DFT results

According to hybrid DFT (HSE06), C30H22N4O8 (P-1, No. 2) has a theoretical minimum direct energy gap of 3.59 eV and a theoretical E_g (with SOC) of 3.56 eV. At the hybrid DFT (HSE06) level, C28H20Fe2N4O20Sr (P-1) shows a theoretical minimum direct energy gap of 3.50 eV. At the hybrid DFT (HSE06) level, BaAu2Te2 (I4_1/amd, No. 141) shows a theoretical minimum direct energy gap of 1.77 eV, a theoretical E_g (with SOC) of 1.69 eV and a theoretical lowest direct bandgap including spin-orbit interaction of 1.69 eV. According to hybrid DFT (HSE06), C26H34Br4Ru2 (P-1, No. 2) has a theoretical minimum direct energy gap of 3.47 eV and a theoretical E_g (with SOC) of 3.36 eV. According to hybrid DFT (HSE06), SrMg2(AsO4)2 (P-1, No. 2) has a theoretical minimum direct energy gap of 5.67 eV and a theoretical E_g (with SOC) of 5.66 eV. At the hybrid DFT (HSE06) level, LiSc2TaN4 (Fmm2, No. 42) shows a theoretical minimum direct energy gap of 1.81 eV, a theoretical E_g (with SOC) of 1.39 eV and a theoretical lowest direct bandgap including spin-orbit interaction of 1.79 eV. At the hybrid DFT (HSE06) level, Ba3As2 (barium arsenide) (R-3c, No. 167) shows a theoretical minimum direct energy gap of 1.43 eV and a theoretical E_g (with SOC) of 1.30 eV. According to hybrid DFT (HSE06), Ca2AlO3Cl (P4/nmm, No. 129) has a theoretical minimum direct energy gap of 6.58 eV and a theoretical E_g (with SOC) of 5.67 eV. At the hybrid DFT (HSE06) level, CaCuN (C2/c, No. 15) shows a theoretical minimum direct energy gap of 1.51 eV and a theoretical E_g (with SOC) of 1.50 eV. According to hybrid DFT (HSE06), MnICl (P2_1/c, No. 14) has a theoretical minimum direct energy gap of 3.73 eV and a theoretical E_g (with SOC) of 3.63 eV. According to hybrid DFT (HSE06), Ba2RuNbO6 (Fm-3m) has a theoretical minimum direct energy gap of 1.64 eV. According to hybrid DFT (HSE06), C9H13FN6O3 (P-1, No. 2) has a theoretical minimum direct energy gap of 4.10 eV and a theoretical E_g (with SOC) of 4.05 eV. According to DFT (r2SCAN), RuMo2Se4 (P1, No. 1) has a theoretical minimum direct energy gap of 0.65 eV. In experiments on RuMo2Se4 (Chevrel phase, R-3), the band gap is 1.3 eV. At the hybrid DFT (HSE06) level, Ag2ZnSnTe3S (Cm) shows a theoretical minimum direct energy gap of 0.46 eV, a theoretical E_g (with SOC) of 0.36 eV and a theoretical lowest direct bandgap including spin-orbit interaction of 0.36 eV. At the hybrid DFT (HSE06) level, Cs2AgBaBr5 (Cmc2_1, No. 36) shows a theoretical minimum direct energy gap of 4.03 eV and a theoretical E_g (with SOC) of 4.00 eV. At the hybrid DFT (HSE06) level, CrAsO4 (I41md) shows a theoretical minimum direct energy gap of 2.46 eV. At the hybrid DFT (HSE06) level, C30H22N6 (P-1, No. 2) shows a theoretical minimum direct energy gap of 1.63 eV and a theoretical E_g (with SOC) of 1.63 eV. According to r2SCAN+U, Cs2LaNp3O12 (C2/m) has a theoretical minimum direct energy gap of 1.58 eV and a theoretical E_g (with SOC) of 1.18 eV. At the hybrid DFT (HSE06) level, Cs2CoNpO6 (I4/mmm) shows a theoretical minimum direct energy gap of 2.04 eV and a theoretical E_g (with SOC) of 1.94 eV. At the DFT (r2SCAN) level, TlFeS2 (C2/m, No. 12) shows a theoretical minimum direct energy gap of 1.40 eV and a theoretical E_g (with SOC) of 1.20 eV. At the hybrid DFT (HSE06) level, Tl2LaBiSe4 (P2/m) shows a theoretical minimum direct energy gap of 1.47 eV, a theoretical E_g (with SOC) of 0.31 eV and a theoretical lowest direct bandgap including spin-orbit interaction of 0.79 eV. According to DFT (r2SCAN), CaMn2Bi2 (P21/m) has a theoretical minimum direct energy gap of 0.31 eV and a theoretical E_g (with SOC) of 0.00 eV. At the DFT (r2SCAN) level, LaGeF7 (P2_1/c, No. 14) shows a theoretical minimum direct energy gap of 7.24 eV. At the hybrid DFT (HSE06) level, C29H29NO8S2 (P1, No. 1) shows a theoretical minimum direct energy gap of 4.89 eV and a theoretical E_g (with SOC) of 4.89 eV. According to hybrid DFT (HSE06), CeTh4O10 (R-3m) has a theoretical minimum direct energy gap of 3.60 eV, a theoretical E_g (with SOC) of 3.39 eV and a theoretical lowest direct bandgap including spin-orbit interaction of 3.45 eV. At the hybrid DFT (HSE06) level, Sr6PuO8 (Fm-3m) shows a theoretical minimum direct energy gap of 3.68 eV. According to hybrid DFT (HSE06), RbCaGeBr5 (C2/c) has a theoretical minimum direct energy gap of 4.10 eV and a theoretical E_g (with SOC) of 4.01 eV. According to hybrid DFT (HSE06), C6H9N3O2 (P2_1, No. 4) has a theoretical minimum direct energy gap of 5.67 eV and a theoretical E_g (with SOC) of 5.62 eV. At the hybrid DFT (HSE06) level, Ce2At3Br3 (P-6, No. 174) shows a theoretical minimum direct energy gap of 3.24 eV. At the r2SCAN+rVV10 level, CsRbK2OBr2 (I4mm, No. 107) shows a theoretical minimum direct energy gap of 1.42 eV. According to hybrid DFT (HSE06), ordered Mg0.2Cd0.8S (I-4, No. 82) has a theoretical minimum direct energy gap of 2.59 eV and a theoretical E_g (with SOC) of 2.58 eV. At the hybrid DFT (HSE06) level, PtSnSe (P213) shows a theoretical minimum direct energy gap of 1.10 eV, a theoretical E_g (with SOC) of 0.78 eV and a theoretical lowest direct bandgap including spin-orbit interaction of 1.12 eV.